First-principles data

The band of the rock of GeH3 bonded to Ge (2 modes per cell) at the reacting site after the step Ge2H6(g) → Ge2H5* + H* (at the two atoms of one dimer (bare Si and bare Ge)) on Si(001)-2×1 with adsorbed H on all spectator sites (cell area 2.4 nm²) was studied in DFT-PBEsol (remark: the product may have lower forms), where its intensity-weighted band center in the harmonic approximation equals 436 cm^-1.
Within rev-vdW-DF2, the band of the scissor of CH2 bonded to C and Ir (mixed with the antisymmetric deformation of CH3 bonded to Pt; one mode per cell) at the reacting site after the step Pt(MeCp)Me3 → C9H15Pt* + H* (Pt(MeCp)Me3 dissociates at a C-H bond of the ring's methyl) on Ir(111) + 1/4 ML O (fcc hollows, 2×2) (cell area 1.0 nm²) (remark: such values missed their lab check in r2SCAN+rVV10; the product may have lower forms) is found to have an ω_harm of 1405 cm^-1.
Within rev-vdW-DF2, the band of the symmetric C-H stretch of CH3 bonded to In (2 modes per cell) at the reacting site after the step O-H* + InMe3 → O-InMe2* + CH4 on hydroxylated m-HfO₂(-111) with 2.3 terminal and 2.3 bridging OH groups per nm² (cell area 1.3 nm²) (remark: such values missed their lab check in r2SCAN+rVV10; the product may have lower forms) is found to have an intensity-weighted band center in the harmonic approximation of 2944 cm^-1.
The band of the Si-O stretch of OH bonded to Si (mixed with the motion of the slab's own bonds; 2 modes per cell) at the reacting site before the step O-HfCl3* + NH3 → O-HfCl2(NH2)* + HCl (earlier: HfCl4 binds at O-H and loses Cl as HCl) on Q³ α-cristobalite SiO₂(101) surface (4.9 SiOH nm⁻²) (cell area 1.6 nm²) was studied in r²SCAN+rVV10 (remark: such values missed their lab check in r2SCAN+rVV10), where its intensity-weighted band center in the harmonic approximation equals 983 cm^-1 and its harmonic wavenumber ν̃ of the deuterated analogue (D instead of H) equals 958 cm^-1.
Within r²SCAN+rVV10, the band of the Rh-C stretch of CH3 bonded to Al and Rh (one mode per cell) at the reacting site before the step Cl* + AlMe2* → AlMe2Cl (earlier: AlMe2Cl monomer dissociates at its bond to Cl) on uncovered (111) face of rhodium (cell area 1.0 nm²) (remark: such values missed their lab check in r2SCAN+rVV10) is found to have an ω_harm of 441 cm^-1 and a harmonic wavenumber ν̃ of the deuterated analogue (D instead of H) of 406 cm^-1.
The band of the Si-H stretch of SiH bonded to three Ru (one mode per cell) at the reacting site before the step SiH2* → SiH* + H* (earlier: SiH4 dissociates at its bond to H, then the fragment gives H to the face) on uncovered (0001) face of ruthenium (cell area 1.0 nm²) was studied in DFT-PBEsol (remark: such values missed their lab check in r2SCAN+rVV10; one H had left the Si atom beforehand, which the equation doesn't show), where its ω_harm equals 2095 cm^-1.
Within HSE06 at r²SCAN's lattice, Fe at the Ga position complexed with S at the N position in wurtzite gallium nitride in P6₃mc, no. 186 (charge 0, Cs symmetry, local vibrational mode: the 2nd highest of 3, in a phonon gap) (remark: its lab check passed, but had no case like this) is found to have a harmonic vibrational wavenumber of 406 cm^-1.
Within rev-vdW-DF2, the band of the rock of CH3 bonded to Al (the lower in wavenumber of 2 such; one mode per cell) at the reacting site after the step AlMe2(OiPr) → AlMe(OiPr)* + Me* on uncovered (110) face of molybdenum (cell area 1.1 nm²) (remark: such values missed their lab check in r2SCAN+rVV10; the product may have lower forms) is found to have an ω_harm of 603 cm^-1.
Within HSE06 at r²SCAN's lattice, P at the Si position complexed with a Si-site vacancy in 3C-silicon carbide in F-43m, no. 216 (3C polytype, charge -1, Cs symmetry, local vibrational mode: the 3rd highest of 3, mostly of atoms other than the defect's P, in a phonon gap) (remark: its lab check passed, but had no case like this) is found to have a harmonic vibrational wavenumber of 737 cm^-1.
Within DFT-r2SCAN, C on O's site next to F on O's site in bixbyite In2O3 in Ia-3 (charge -1, C1 symmetry, local vibrational mode: the highest of 3) (remark: its lab check passed, but had no case like this) is found to have a harmonic vibrational wavenumber of 749 cm^-1 and a harmonic vibrational wavenumber after ¹²C → ¹³C isotopic substitution of the defect's C of 722 cm^-1.
The band of the wag of NH2 bonded to Al (mixed with the rock of NH2 bonded to Al; the higher in wavenumber of 2 such; one mode per cell) at the reacting site after the step N-H* + HfCl4 → N-HfCl3* + HCl on (NH₂ + H)/AlN(10-10) at full coverage (one NH₂ atop each surface Al, one H atop each surface N) (cell area 0.9 nm²) was studied in rev-vdW-DF2 (remark: the product may have lower forms), where its ω_harm equals 661 cm^-1.
The band of the bend of OH bonded to three Al (the lower in wavenumber of 2 such; one mode per cell) at the reacting site before the step O-H* + HfCl4 → O-HfCl3* + HCl on amorphous Al₂O₃ surface model (OH coverage = 7.2 nm⁻²) (cell area 1.1 nm²) was studied in DFT-PBEsol (remark: such values missed their lab check in r2SCAN+rVV10; one small patch, and a learned potential made the glass; other bonds also changed, which the equation doesn't show), where its ω_harm equals 1182 cm^-1.
The band of the bend of OH bonded to Ga (the lower in wavenumber of 2 such; one mode per cell) at the reacting site before the step O-H* + Si(OEt)4 → O-Si(OEt)3* + EtOH on amorphous InGaZnO4 with 6.9 OH per nm² (1.2 nm² cell) was studied in DFT-PBEsol (remark: such values missed their lab check in r2SCAN+rVV10; one small patch, and a learned potential made the glass), where its ω_harm equals 813 cm^-1.
In on Ge's site next to interstitial Li in diamond-cubic Ge in Fd-3m (at the measured lattice, charge 0, C3v symmetry, local vibrational mode: the 2nd highest of 2, 2-fold degenerate) was studied in DFT-r2SCAN, where its harmonic vibrational wavenumber equals 352 cm^-1, its harmonic wavenumber for a supercell of 64 lattice sites with single-k-point sampling equals 350 cm^-1 and its harmonic frequency with ⁶Li replacing ⁷Li at the defect's Li site equals 374 cm^-1.
Within PBEsol at r²SCAN's lattice, Mg on Ga's site next to O on As's site in zinc-blende GaAs in F-43m (charge -2, Cs symmetry, local vibrational mode: the 2nd highest of 3, shared by the defect's O and Mg) is found to have a harmonic wavenumber for a supercell of 64 lattice sites with single-k-point sampling of 473 cm^-1.
The band of the rock of NH2 bonded to Si (mixed with the antisymmetric Si-N stretch of NH bonded to two Si; 3 modes per cell) at the reacting site before the step N-H* + Hf(OMe)4 → N-Hf(OMe)3* + MeOH on (0001) surface of β-Si₃N₄ bearing 6.0 NH₂ and 6.0 NH per square nanometer (cell area 1.5 nm²) was studied in r²SCAN+rVV10 (remark: such values missed their lab check in r2SCAN+rVV10; less sure, as it couples to atoms that were held), where its intensity-weighted band center in the harmonic approximation equals 890 cm^-1 and its harmonic wavenumber ν̃ of the deuterated analogue (D instead of H) equals 717 cm^-1.